Computed values

When Cu2 Ir1 Mg3 (space group P-3m1) is calculated with optB88-vdW, the DOS near E_F (about ±0.4 eV) is 0.334 states/eV per atom.
When a Cd-for-Zn substitution (Cd_Zn) in Ni1 Pd2 Sc4 Zn1 (space group R-3m) (1 of 4 replaced) is calculated with r²SCAN+SOC, the DOS near E_F (about ±0.4 eV) is 0.670 states/eV per atom.